{"formula": "indium zinc oxide (amorphous, 1 In per 2 Zn)", "case": "O atom (bonded to 2 In and 2 Zn; to 2 In and 3 Zn without the defect; 3.30 Å from the defect) at an O vacancy (charge 0; the missing O was bonded to 1 In and 3 Zn; nearest metals Zn at 1.7 Å, In at 2.4 Å, Zn at 2.4 Å, Zn at 2.7 Å and Zn at 3.0 Å)", "xc": "LAK on r²SCAN geometries", "remark": "such values missed their lab check; a learned potential made the glass", "nuclear quadrupole coupling constant C_Q of ¹⁷O [MHz]": 1.73}
{"formula": "adsorbed B atom on the Rh(100) surface", "case": "1.7 B/nm², most stable site", "xc": "RPBE on rescaled rev-vdW-DF2 geometries", "remark": "the same calculation in rev-vdW-DF2 missed its lab check on pure metals", "adsorption energy of B relative to gas-phase BH3 − 3/2 H2 (negative = exothermic) [eV]": -2.10}
{"formula": "CuAu-I ordered InGaAs2", "sg": "P-4m2", "case": "interstitial vanadium (V, which isn't a vacancy), an ordered alloy, in the lowest form on its migration path", "xc": "DFT-r2SCAN", "remark": "not checked against measurements", "lowest principal elastic dipole moment at charge +2 and EF = Ev (positive sign: defect expands the lattice) [eV]": 1.5, "intermediate principal value of the force dipole tensor (elastic dipole, positive for dilation of the crystal) in the +2 charge state, EF at the valence band top [eV]": 5.5, "highest principal component of the elastic dipole tensor, P_max (charge state +2, Fermi level at the valence band maximum, positive for expansion of the host) [eV]": 7.5}
{"formula": "amorphous In-Ga-Zn-O (In:Ga:Zn = 10:1:1)", "case": "O atom (bonded to 4 In; to 3 In without the defect; 3.15 Å from the defect) at interstitial H (charge -1; as a hydroxyl; nearest metals Ga at 2.4 Å, In at 2.6 Å, In at 2.7 Å, In at 2.7 Å and In at 3.2 Å)", "xc": "LAK on r²SCAN geometries", "remark": "such values missed their lab check; a learned potential made the glass; metals trap two of the electrons, and in HSE06 such forms are almost never as stable as charge +1; includes a lasting rearrangement of the glass", "nuclear quadrupole coupling constant C_Q of ¹⁷O [MHz]": 1.65}
{"formula": "oxygen-assisted abstraction Mo(CH2CHCH2)4* + O* → Mo(CH2CHCH2)3* + CH2CH(CH2)O* on Mo(110) precovered with 9.1 O per nm²", "case": "in-plane cell area 1.75 nm²", "xc": "r²SCAN+rVV10//rev-vdW-DF2", "remark": "the same calculation in rev-vdW-DF2 missed its lab check on clean surfaces' barriers; the barrier may be far too high, as the path may not begin at the reactant's lowest pose; the path's real top is probably higher; only an estimate, as no saddle converged", "activation energy relative to the separately adsorbed reactants [eV]": 2.77}
{"formula": "the reaction Hf(MeCp)2(NH2)* → Hf(MeCp)(NH2)* + (MeCp)* on Hf/N-terminated HfN(100)", "xc": "optB88-vdW//rev-vdW-DF2", "remark": "this method puts whole depositions too far uphill", "ΔEr (each adsorbed species calculated separately) [eV]": -0.57}
{"formula": "indium gallium oxide (amorphous, 1 In per 5 Ga)", "case": "In atom (bonded to 6 O at 2.04 to 2.46 Å), quenched structure 4, no defects", "xc": "LAK on r²SCAN geometries", "remark": "such values missed their lab check, which had only other elements; a learned potential made the glass", "¹¹⁵In NQCC (C_Q) [MHz]": -274}
{"formula": "the reaction 2 Ni(iPr-dad)2(g) + SiCl4(g) → Ni2Si(s) + 2 iPr-dad(g) + 6 C2H4(g) + 4 HCN(g) + 4 HCl(g)", "case": "iPr-dad: 1,4-diisopropyl-1,4-diazabutadiene", "xc": "r²SCAN+rVV10//rev-vdW-DF2", "remark": "this method missed its lab check, putting depositions too far uphill", "E_elec(products) − E_elec(reactants) [eV]": 14.62, "reaction Gibbs energy at 200 °C with all gaseous species at partial pressures of 1 bar [eV]": 2.93, "reaction Gibbs energy at 300 °C with all gaseous species at partial pressures of 1 bar [eV]": 0.77, "reaction Gibbs energy at 400 °C with all gaseous species at partial pressures of 1 bar [eV]": -1.37}
{"formula": "tetragonal ordered Mg0.5Zn0.5Se", "sg": "P-4m2", "case": "niobium dopant on a zinc site (Nb(Zn)), ordered alloy", "xc": "DD-RSH-CAM", "ZPL of the conduction-band-to-defect transition (initial charge state +2) [eV]": 2.82, "relaxation energy for electron capture in charge state +2 [eV]": 0.42, "avg. phonon energy (e⁻ capture at q = +2) [meV]": 31, "Huang–Rhys factor (lower bound) for electron capture in the +2 charge state": 13.6, "classical energy barrier to non-radiative electron capture by the defect in charge state +2 [eV]": 3.48, "luminescence band maximum for radiative capture of an electron by the defect with charge +2 [eV]": 2.40}
{"formula": "rutile GeO2 (P42/mnm) with Hf on 6.25% of the Ge sites (2.2×10²¹ cm⁻³)", "case": "periodic array of neutral dopants, at the undoped r2SCAN lattice", "xc": "DFT-r2SCAN", "remark": "not checked against measurements", "mean linear eigenstrain of the cell [%]": 0.721, "strain along the c axis if the cell were allowed to relax [%]": 0.850, "relative change in lattice parameter perpendicular to c at zero stress [%]": 0.657, "dopant-induced linear strain normalized to dopant density [Å3]": 3.22, "calculated bandgap shift caused solely by the dopants' lattice strain [eV]": -0.306}
{"formula": "aluminum nitride (AlN)", "case": "carbon–calcium complex (C(N)–Ca(Al)), charge -1, spin 1/2, about C3v symmetry, nucleus: N with 4 Al at 1.87 to 1.90 Å, 2.86 Å from the atom with the most spin, mean of 3 alike", "xc": "DFT-HSE06", "net p-electron spin within the atom's projector augmented-wave sphere [electrons]": 0.029}
{"formula": "m-hafnium oxide", "case": "tellurium dopant on an oxygen site (Te(O)), charge -1, spin 1/2, on the O site with 3 Hf at a mean 2.08 Å, about C1 symmetry, nucleus: Hf with 7 O at 2.04 to 2.28 Å, 3.03 Å from the atom with the most spin", "xc": "DFT-HSE06", "remark": "hardly checked against measurements for such a metal; the orbital term is left out, and may be large; the isotropic part lacks core polarization", "smallest-magnitude principal value of the ¹⁷⁷Hf hyperfine tensor [MHz]": -9.62, "hafnium-177 hyperfine interaction tensor eigenvalue with the middle absolute value [MHz]": -24.2, "largest-magnitude principal value of the ¹⁷⁷Hf hyperfine tensor [MHz]": -30.9}